{"formula": "Rh(CO) adsorbed on a MnP-type RhSi(011) slab (axes b < a < c), Si-terminated and precovered with 15.2 Si per nm²", "case": "surface cell area 1.58 nm²", "xc": "rev-vdW-DF2", "net charge of the adsorbed species by Bader analysis [e]": -0.92, "work function change upon adsorption, ΔΦ [eV]": 0.17, "highest harmonic wavenumber of the adsorbate [cm⁻¹]": 1993}
{"formula": "OH-functionalized amorphous InGaZnO4 (6.9 groups/nm²)", "case": "reaction O-H* + InCp → O-In* + CpH (first ligand exchange), 1.16 nm² supercell", "xc": "r2SCAN+rVV10", "remark": "a ligand has slipped in that state; one patch of a glass that a learned potential made", "zero-point energy correction to the adsorption energy before reaction [eV]": 0.02}
{"formula": "4H-carborundum", "case": "S substituting for C paired with Ti substituting for Si, 4H polytype, charge +1, spin 1/2, on the quasi-cubic site of C and the quasi-cubic site of Si, about Cs symmetry, nucleus: C with 3 Si at 1.83 to 1.87 Å and 1 Ti at 1.97 Å, 1.97 Å from the atom with the most spin", "xc": "PBEsol on HSE06 geometries", "remark": "not fully relaxed", "¹³C Fermi contact term a [MHz]": -6.94, "axial component b of the carbon-13 hyperfine tensor (A∥ = a + 2b) [MHz]": 0.62, "integrated spin magnetization in the atom's Voronoi volume [electrons]": -0.003}
{"formula": "AlH(CH3)2* dissociation to Al(CH3)2* and H* on the Al/Sc-terminated Al3Sc(111) surface with 10.3 preadsorbed Sc atoms per nm²", "case": "surface cell area 1.16 nm²", "xc": "harmonic transition-state theory on r2SCAN+rVV10//rev-vdW-DF2", "remark": "the same calculation in rev-vdW-DF2 missed its lab check on clean surfaces' barriers; may include the slab's own magnetism", "log10 of the reaction probability per incident gas molecule at 300 °C": 0.0}
{"formula": "zircon-type ZrSiO4", "case": "N substituting for O, total magnetic moment 1 μB for q = +4 and 2 μB for q = +3", "xc": "r²SCAN", "remark": "it has rearranged away from the named sites; the same atoms are lower as another defect; one charge is never the lowest (negative U)", "mass-weighted lattice relaxation ΔQ between the +4 and +3 charge states [amu^½ Å]": 9.45, "largest shift in atomic position between the relaxed +4 and +3 charge states [Å]": 1.23}
{"formula": "amorphous indium gallium zinc oxide with an atomic ratio of In:Ga:Zn = 4:1:1", "case": "O atom (bonded to 2 In and 1 Ga at 1.79 to 2.14 Å), melt-quench model no. 7, without defects", "xc": "r²SCAN", "remark": "such values missed their lab check; a learned potential made the glass", "¹⁷O quadrupole coupling C_Q (eQV_zz/h) [MHz]": 5.39, "asymmetry ηQ of the quadrupole coupling tensor": 0.34}
{"formula": "a bilayer of WSiGeN4 (N-Si-N-W-N-Ge-N from the bottom) in AbBcBbA BcCaCcB stacking", "case": "sites lettered from the bottom, anions in capitals", "xc": "r2SCAN+rVV10", "remark": "not checked against measurements", "VBM at Γ relative to the vacuum level above [eV]": -5.550, "fraction of the VBM probability density in layer 1 from the bottom [%]": 3, "fraction of the VBM probability density in layer 2 from the bottom [%]": 97, "K-valley conduction band edge Ec relative to the vacuum level on the upper side [eV]": -4.146, "fraction of the CBM probability density in layer 1 from the bottom [%]": 100, "fraction of the CBM probability density in layer 2 from the bottom [%]": 0.00}
{"formula": "alpha-quartz silicon(IV) oxide", "case": "As substituting for Si paired with Sn substituting for Si, charge 0, spin 1/2, about C1 symmetry, nucleus: Si with 4 O at 1.60 to 1.63 Å, 3.18 Å from the atom with the most spin", "xc": "DD-PBE0 on HSE06 geometries", "remark": "this charge is never the stable one; the isotropic part lacks core polarization", "²⁹Si isotropic hyperfine coupling constant [MHz]": -4.70, "axial spin-dipolar term b of the ²⁹Si A-tensor (A∥ = a_iso + 2b) [MHz]": -2.18}
{"formula": "near-interface oxygen vacancy in the a-Al2O3/SnO(001) stack", "case": "6.0 Å into the amorphous Al2O3 from interface 1, total charge 0, reaction: the O vacancy + H2 → 2 H on its cations", "xc": "r2SCAN+rVV10", "remark": "one path at one site in one model; only H's modes are counted; not checked against measurements", "forward-barrier shift from zero-point motion with hydrogen [eV]": 0.011, "zero-point vibrational energy (ZPVE) correction to the forward barrier height, deuterium case [eV]": 0.008, "change in reverse barrier height due to zero-point energy, H case [eV]": -0.054, "ZPE correction to the reverse activation energy (D) [eV]": -0.038, "ZPE correction to the reaction energy (H) [eV]": 0.065, "ZPE correction to the reaction energy (D) [eV]": 0.046}
{"formula": "5-layer stack of H-MoTe2 in AbA BcB CaC BcB AbA stacking", "case": "bottom-up stacking notation, uppercase anions", "xc": "r2SCAN+rVV10", "interplanar spacing across the van der Waals gap between layers 1 and 2 from the bottom [Å]": 3.566, "interplanar spacing across the van der Waals gap between layers 2 and 3 from the bottom [Å]": 3.560, "interplanar spacing across the van der Waals gap between layers 3 and 4 from the bottom [Å]": 3.560, "interplanar spacing across the van der Waals gap between layers 4 and 5 from the bottom [Å]": 3.566}
{"formula": "fluorinated wurtzite ZnO(10-10) (F coverage 11.9 nm⁻²)", "case": "surface Zn atom (bonded to 2 O and F, and to F of the adsorbate; 2.6 Å below the adsorbate-free surface's top heavy atom) beside intact adsorbed MoF6, at a coverage of 0.75/nm²", "xc": "r2SCAN ΔSCF on r2SCAN+rVV10 geometries", "remark": "its lab check passed, but had no case like this; the surface is metastable, as it has a lower form; partly dissociated, with a bond stretched by over 18%; its calibration, in a metal, may not carry over; at best metastable, as a reacted form is lower; a bond of the surface opens", "Zn 2p3/2 core ionization energy (relative to the vacuum level of the surface with no adsorbate, calibrated using one experimental peak) [eV]": 1028.83}
{"formula": "amorphous indium gallium zinc oxide with an atomic ratio of In:Ga:Zn = 2:3:1", "case": "Ga atom (bonded to 4 O; 3.74 Å from the defect) at an O vacancy (charge +2; the missing O was bonded to 1 In and 2 Ga; nearest metals Ga at 2.0 Å, In at 2.0 Å, Ga at 3.0 Å, Ga at 3.1 Å and Ga at 3.5 Å)", "xc": "LAK on r2SCAN geometries", "remark": "such values missed their lab check; a learned potential made the glass", "NQCC C_Q for Ga-71 [MHz]": -18.9}
{"formula": "exchange reaction SnH2Cl2(g) + AlH3(g) → SnH3Cl(g) + AlH2Cl(g)", "xc": "transition-state theory with Eckart tunneling on ωB97M-V//ωB97X-D3(BJ)", "remark": "not checked against measurements; part of the path wasn't followed, so the barrier may be higher; overstated, as the saddle lies below the reactants", "log₁₀ of the rate coefficient in cm³ molecule⁻¹ s⁻¹ at 100 °C in the high-pressure limit": -9.4, "log₁₀ of the rate coefficient in cm³ molecule⁻¹ s⁻¹ at 200 °C in the high-pressure limit": -9.4, "log₁₀ of the rate coefficient in cm³ molecule⁻¹ s⁻¹ at 300 °C in the high-pressure limit": -9.6, "log₁₀ of the rate coefficient in cm³ molecule⁻¹ s⁻¹ at 400 °C in the high-pressure limit": -10.0}
{"formula": "decomposition of surface-bound CH3CH2OH to surface-bound CH3CHOH and H on Ir(111) with 7.8 coadsorbed Cl atoms per nm²", "case": "surface cell area 1.03 nm²", "xc": "harmonic transition-state theory on rev-vdW-DF2", "remark": "this method missed its lab check on clean surfaces' barriers; the layer rearranges into a higher form than its reference, and a lower one may exist; the search may have missed a lower arrangement of the layer; the barrier may be too low, as DFT didn't follow the whole path", "log10(kf/s⁻¹) at 200 °C": 3.5, "log10(kf/s⁻¹) at 300 °C": 5.1, "log10(kf/s⁻¹) at 400 °C": 6.2}
{"formula": "the gas-phase dissociative ionization e⁻ + Mo(CO)5(SMe2) → Mo(CO)5 + Me2S⁺ + 2 e⁻", "xc": "r2SCAN-D4//ωB97X-D3(BJ)", "remark": "not checked against measurements", "0 K thermochemical threshold energy [eV]": 9.76}
{"formula": "amorphous Al2O3 between TaN(001) electrodes with 4.8 more O per nm²", "case": "O atom (bonded to 1 Si at 1.72 Å and 2 Al at 1.84 Å; bonded to the added Si; 3.9 Å into the amorphous Al2O3 from the electrode's outer plane) at Si on Al's site (2.9 Å into the amorphous Al2O3 from the electrode's outer plane) in a stack", "xc": "PBEsol ΔSCF on r2SCAN geometries", "remark": "atoms' shifts narrowly missed their lab check; one small model of the interface; the stack has a lower, rebuilt form", "defect-induced shift in the O 1s binding energy of the same atom [eV]": 0.88, "contribution of initial-state effects to the oxygen 1s XPS shift compared with the same atom without the defect [eV]": 0.85, "final-state relaxation contribution to the O 1s BE shift vs. the same atom with no defect [eV]": 0.03}